Calculated properties

α-Si3N4 in P31c, Si on N's site, site 2a at 0 0 0.29, in the growth that favours it most / r2SCAN with HSE06 band edges (remark: further charges may be stable) / formation energy at the VBM for charge state +1: 2.20 eV / formation energy at the VBM for charge state 0: 6.13 eV / formation energy at the VBM for charge state -1: 10.57 eV
Ti2GeN(10-10) surface in P6_3/mmc, top layer Ge (out of Ti2Ge), then 2 Ti (out of Ti2Ge) and 2 N / r²SCAN / work function Φ: 3.57 eV
Sc3AsP2(0001) surface in P-3m1, top layer half a plane of As, then Sc / r²SCAN / surface energy γ: 1.91 J/m2
Ba2Pd3AgIn4(112) surface in P-4m2, top layer PdIn, then Ba2PdAgIn2 / r²SCAN / surface energy γ: 0.73 J/m2
PdAlTe4 in C2/m / r2SCAN+rVV10 / DOS at EF with SOC: 0.40 per eV per atom
Ni8Ir in I4/mmm, (110) surface, ending in 3 Ni over Ni2Ir / r²SCAN / local moment on the nickel atoms nearest the surface: 0.87 Bohr magnetons / local moment on the iridium atoms nearest the surface: 0.84 Bohr magnetons
KZr(HPO4)(PO4) in P2/c, Ba_{K} center, crystallographic site 2e, x/a = 0, y/b = 0.02, z/c = 0.25 / r2SCAN with HSE06 band edges (remark: further charges may be stable) / (0/+1) charge transition level above the VBM: 4.85 eV / (0/+1) charge transition level below the CBM: 1.33 eV
Mg2Ti3O8 in P6_3mc, Va_{O} center, Wyckoff 6c, x = 0.16, y = 0.84, z = 0.27 / DD-RSH-CAM (remark: further charges may be stable) / (+1/+2) charge transition level above the VBM: 4.45 eV / (+1/+2) charge transition level below the CBM: 1.31 eV
sphalerite zinc telluride, F_{Te} center, under the most favorable growth conditions for the defect / r2SCAN+rVV10 with HSE06 band edges / formation energy at the VBM for charge state +1: 0.81 eV / formation energy at the VBM for charge state 0: 2.55 eV / formation energy at the VBM for charge state -1: 3.31 eV
MgHgSn2As4 in I-4, (110) surface, ending in HgSnAs2 over MgSnAs2, from the bulk band edges / HSE / E_vac − E_CBM: 4.90 eV
Ag3Cu3P2S8 in P1, Va_{Ag} center, Wyckoff position 1a (0, 0, 0) / r2SCAN with HSE06 band edges / (-1/0) charge transition level above the VBM: 0.13 eV / (-1/0) charge transition level below the CBM: 2.20 eV
zinc-blende Si0.5Ge0.5, B_{Ge}–Va_{Ge}, alloy in an ordered configuration / HSE (remark: B_Ge–v_Ge(0) can rearrange into a lower defect; v_Ge(0) can rearrange into a lower defect) / complex binding energy for EF at the VBM (positive = bound): 0.48 eV / complex binding energy for neutral defects (positive = bound): 0.48 eV
CoNb3S6 in P6322, (10-11) surface, ending in S over S, Nb, S, S, Nb, S, S, Nb, S and Co and, on the other side, ending in Nb over S, S, Nb, S and Co / r²SCAN / average surface formation energy: 1.40 J/m2 / azimuthally averaged mean surface stress (tensile > 0): 0.6 N/m
Ag2OF2 in C2/m, neutral Va_{F} center, 4i, frac. coords. 0.31 0 0.38, μ_F at the F-rich limit / r²SCAN / ΔEf without atomic relaxation: 3.23 eV
CsYbS2 in R-3m, (10-14) surface, ending in S over CsYb / r2SCAN+rVV10 / Δz of surface S (positive away from the slab center): -0.01 angstrom
AgGaSiSe4 in I-4, Si vacancy / r2SCAN+rVV10 with HSE06 band edges (remark: further charges may be stable) / unpaired-electron count n_unp at a net charge of +2: 0.00 / unpaired-electron count n_unp at a net charge of +1: 1 / unpaired-electron count n_unp at a net charge of 0: 0.00 / unpaired-electron count n_unp at a net charge of -1: 1 / unpaired-electron count n_unp at a net charge of -3: 1 / unpaired-electron count n_unp at a net charge of -4: 0.00
Hf6FeGa2(11-20) surface in P-62m, top layer Hf, then 2 Hf / r²SCAN / work function Φ: 3.75 eV
wurtzite zinc(II) oxide in P6_3mc, Va_{O}–H_{i} / r²SCAN (remark: the atom fills the vacancy) / (+1/+3) charge transition level above the VBM: -0.06 eV
AlAs, Zr migration by the interstitial mechanism, zinc-blende, charge +1, unpaired electrons: 3 / RPA+ on r2SCAN's orbitals (remark: If the spin changes on the way, to 1 unpaired electrons, the barrier in r2SCAN could be as low as 1.82 eV) / ΔEm for three-dimensional migration: 2.41 eV
stannite Cu2CdGeSe4 in I-42m, Cu on Cd's site, in the growth that favours it most / r2SCAN with HSE06 band edges / formation energy at the VBM for charge state 0: 0.70 eV / formation energy at the VBM for charge state -1: 0.75 eV
dimolybdenum trisulfide(20-1) surface in P2_1/m, top layer S, then half a plane of S and Mo / r²SCAN / work function Φ: 4.85 eV
Ba2Cu3P4 in Ibam / r²SCAN / formation enthalpy: -0.73 eV atom⁻¹
SrAlGe(10-10) surface in P-6m2, top layer half a plane of Sr, then Ge / r²SCAN / work function Φ: 2.62 eV
Sr3B2S6 in C2/c, Va_{S} center, crystallographic site 8f, atomic coordinates (0.07, 0.2, 0.93) / HSE / (+1/+2) charge transition level above the VBM: 1.69 eV / (+1/+2) charge transition level below the CBM: 1.61 eV / (0/+1) charge transition level above the VBM: 1.95 eV / (0/+1) charge transition level below the CBM: 1.35 eV / (-1/0) charge transition level above the VBM: 3.23 eV / (-1/0) charge transition level below the CBM: 0.07 eV